minium (lead(II,IV) oxide), biaxially strained by -2% in the (100) plane by DFT (PBEsol) → calculated band gap 1.21 eV [experiment: unstrained Pb3O4 (red lead, P42/mbc): band gap = 2.14 eV]